Q: What does HSE06 hybrid DFT give for KRbAl2Si2 (P4mm) (remark: doubtful: it includes the strain energy of another functional's geometry)?
A: The energy of formation is -0.1 eV per atom.

Q: What does DD-r2SCANH give for Cs2TaNbO6 (R3m)?
A: The calculated smallest direct gap is 4.915 eV.

Q: What does optB88-vdW give for Ba2SrSiO5 (I4/mcm)?
A: The calculated band gap is 3.5 eV.

Q: What does rVV10 give for In3AlS6 (Cm) (on the lattice of In3AlSe6) (remark: without LO-TO splitting)?
A: The top optical phonon is 504 cm⁻¹.

Q: What does GGA-PBEsol give for CsRbGeBr4 (I4mm)?
A: The hole mass (harmonic mean over directions) is 0.140 m_e, the shear modulus (Hill average) is 7.84 GPa, the Young's modulus (Hill average) is 20.56 GPa, the elastic constant C11 is 42.56 GPa and the elastic constant C12 is 5.68 GPa.

Task: estimate the MACE-MPA-0 (machine-learned potential) result for Yb4Sb2O (I4/mmm) (cell parameters taken from Eu4Sb2O) (remark: without LO-TO splitting).
Answer: top optical phonon 232 cm⁻¹

Q: What does GGA-PBEsol give for La2PtZn (Amm2)?
A: The Poisson's ratio (Hill average) is 0.389, the longitudinal speed of sound in a polycrystal is 3.020 km/s, the transverse speed of sound in a polycrystal is 1.289 km/s and the elastic Debye temperature is 148.0 K.

Q: What does GGA-PBEsol give for BaAuCdGe2 (I-4m2)?
A: The elastic constant C33 is 98.91 GPa, the elastic constant C44 is 41.87 GPa, the Drude plasma energy (mean over directions) is 4.519 eV, the Drude plasma energy (in the basal plane) is 4.478 eV, the Drude plasma energy (along c) is 4.601 eV and the resistivity times mean free path, ρλ (mean over directions) is 19.70 10⁻¹⁶ Ω m².

Q: What does GGA-PBEsol give for NaLaTe2 (P-3m1)?
A: The energy of formation is -1.3 eV per atom.

Task: estimate the GGA-PBEsol result for LaNi2B2 (C2/c) (remark: without LO-TO splitting).
Answer: top optical phonon 747 cm⁻¹

Task: estimate the GGA-PBEsol result for K2AcSbSe4 (P2/m).
Answer: volume 31 Å³ per atom

Task: estimate the HSE06 hybrid DFT result for Ba2ZrTiN4 (P4mm) (biaxially strained by +2.4% in the (001) plane, cell otherwise fixed).
Answer: calculated smallest direct gap 1.992 eV, energy relative to the unstrained cell 17.31 meV/atom and mean in-plane stress, positive in tension 6.459 GPa